Calculated properties

At the DFT-PBEsol level, Nb3AsP2 (space group Cm) (42% unlike-species pairs, Cm ordering) shows a volume of 16.1 Å³/atom.

At the r²SCAN+SOC level, LaIrSi3 (space group I4mm) (-2% biaxial strain in the (001) plane) shows a density of states within about 0.2 eV of the Fermi level of 0.276 states/eV per atom, an energy relative to the unstrained cell of 11.08 meV/atom and a mean in-plane stress, positive in tension of -5.029 GPa.

At the DFT-r2SCAN level, HfZrC2 (space group P4/mmm) (at the lattice parameters of HfTiC2) shows a mean distance to the nearest neighbour of 2.246 Å and a mean distance from the Zr site to its 6 nearest neighbours of 2.251 Å.

According to DFT-PBEsol, Sn2TeO5 (space group C2/c) has a mean distance from the Sn site to its 7 nearest neighbours of 2.623 Å.

According to HSE06@PBE, 6H-zinc monosulfide ((0001)-plane biaxial strain: -0.8%) has a theoretical smallest direct gap of 3.442 eV. In experiments on unstrained ZnS (6H, P63mc), the band gap is 3.84 eV.

According to EAM (force field), Co5Cu3 (space group P-6m2) has a volume of 11.4 Å³/atom.

At the PET-OMAD-S (machine-learned potential) level, Sc4GaN5 (space group I4/mmm) shows a formation energy of -1.68 eV/atom.

At the PET-MAD-S 1.6 (machine-learned potential) level, V2CoNiSi8 (space group R3m) ((0001)-plane biaxial strain: +1%) shows an energy relative to the unstrained cell of 2.347 meV/atom and a mean in-plane stress, positive in tension of 2.596 GPa.

According to DFT-PBE, In4GaP2Sb3 (space group R3m) (+1.6% axial strain in the [0001] direction) has a lattice constant a of 4.427 Å, a lattice constant c of 55.32 Å, a density of 5.074 g/cm³, a mean distance to the nearest neighbour of 2.665 Å, a shortest distance from Ga to its first shell of neighbours of 2.403 Å and a longest distance from Ga to its first shell of neighbours of 2.403 Å.

At the PET-OMat-S (machine-learned potential) level, Zn2STe (space group R3m) shows a bulk modulus of 51 GPa.

According to PET-MAD-S 1.6 (machine-learned potential), Mg3Al2N4 (space group C2/c) (-1.5% biaxial strain in the (010) plane) has an energy relative to the unstrained cell of 2.491 meV/atom and a mean in-plane stress, positive in tension of -2.445 GPa.

At the DFT-PBE level, Ba3Cd2As4 (space group C2/m) ((100)-plane biaxial strain: +0.5%) shows a longest distance from Ba to its first shell of neighbours of 4.075 Å and a strain normal to the (100) plane of -0.272 %.

At the DFT-PBEsol level, In2GaN3 (space group P3m1) ((0001)-plane biaxial strain: -1.5%) shows a strain normal to the (0001) plane of 0.997 %.

According to DFT-r2SCAN, Sr3GeSe (space group P3m1) has an electron effective mass of 0.21 m_e.

According to MACE-MPA-0 (machine-learned potential), LuBiSc2O6 (space group P4/mmm) has a lowest optical phonon at the zone centre (negative if imaginary) of -238.5 cm⁻¹.

According to DFT-PBEsol, BiInGa2O6 (space group R3) has a formation energy of -1.62 eV/atom.